DFT results

With r²SCAN+rVV10, we obtain for diamond(100) slab with F surface coverage of 7.9 atoms per square nanometre, built from the bare (2×1) surface with symmetric dimers (surface unit cell of 1.01 nm²) (remark: from a provisional projection; r2SCAN+rVV10's magnetism here may be an artefact) an average ICOHP of the F-C bonds for added F coordinated to 1 C of -12.61 eV and a mean fluorine–carbon bond order (ICOBI) for added fluorine bound to 1 C of 0.90.